Relaxed structures from a DFT study of the aqueous cleavage of the Al-O bond of [Al(OH)3-OSi(OH)3]⁻ (a cluster model of a silicate of Al) by HF2⁻; 3 further explicit waters

They can include metastable forms and fragments. Learned potentials proposed many of the starting structures.

An intermediate (1 Al, 2 F, 13 H, 10 O and 1 Si atoms, charge -2, singlet), relaxed in B3LYP-D4 in a continuum of water:
27
pbc="F F F"
O 1.003 2.942 -0.852
Si 1.348 1.428 -0.251
O 1.87 0.524 -1.437
O 2.341 1.561 1.049
O -0.089 0.844 0.427
Al -0.625 -0.063 2.179
O -2.154 -2.167 -0.551
O -0.317 -1.635 1.345
O 0.679 0.923 2.922
F -2.195 0.636 1.904
F -1.082 -0.839 3.726
O 1.533 -2.062 -0.662
O 0.158 0.25 -3.4
O -1.849 0.389 -1.507
H 0.677 3.593 -0.213
H -1.463 -2.008 0.151
H 1.847 1.35 1.9
H 0.217 1.034 -3.965
H -0.38 -2.382 1.956
H -0.806 0.705 -0.266
H -1.758 -2.816 -1.151
H 1.696 -1.136 -0.985
H 0.882 -1.94 0.068
H 0.862 0.383 -2.684
H -2.036 -0.552 -1.27
H -1.227 0.339 -2.275
H 0.868 0.7 3.843

The products' complex (1 Al, 2 F, 13 H, 10 O and 1 Si atoms, charge -2, singlet), relaxed in B3LYP-D4 in a continuum of water:
27
pbc="F F F"
O -1.633 4.668 -1.168
Si -1.183 3.096 -0.974
O 0.3 3.152 -0.31
O -2.244 2.336 0.015
O -1.196 2.419 -2.466
Al 0.434 -0.415 1.063
O -1.423 -0.24 -2.507
O 0.232 -1.001 -0.638
O 0.067 -1.529 2.44
F -1.311 0.174 1.041
F 2.191 -0.983 1.088
O 2.907 -3.374 0.274
O 0.657 -4.122 1.874
O 0.977 1.294 1.359
H -2.348 4.853 -1.793
H -2.31 -0.51 -2.227
H -1.922 1.489 0.433
H 2.663 -2.447 0.529
H 1.021 -1.413 -1.012
H -1.296 1.426 -2.507
H -0.803 -0.557 -1.772
H 0.566 2.422 0.349
H 2.724 -3.427 -0.676
H 1.434 -4.015 1.288
H 1.936 1.353 1.469
H 0.414 -3.185 2.1
H -0.854 -1.465 2.726

The products' complex (1 Al, 2 F, 13 H, 10 O and 1 Si atoms, charge -2, singlet), relaxed in B3LYP-D4 in a continuum of water:
27
pbc="F F F"
O 0.616 1.85 -2.943
Si 0.644 2.336 -1.381
O 1.834 1.592 -0.552
O 0.946 3.948 -1.498
O -0.803 2.132 -0.64
Al -0.308 -1.26 0.567
O -1.49 -0.366 -0.492
O 1.235 -0.398 0.999
O -0.657 -2.93 1.159
F -1.13 -0.576 2.054
F 0.53 -1.948 -0.933
O -1.02 2.103 2.196
O 0.881 -0.808 -3.253
O -0.456 -3.577 3.739
H 0.705 0.871 -3.095
H -0.534 -3.324 2.774
H 0.738 -1.248 -2.372
H 0.202 -1.18 -3.835
H 1.176 0.019 1.869
H -1.127 1.168 -0.577
H -1.441 -0.644 -1.417
H -0.907 2.29 1.241
H -1.076 1.119 2.216
H 1.601 0.808 0.052
H 0.968 4.464 -0.679
H -0.826 -2.822 4.219
H -0.303 -3.62 0.582
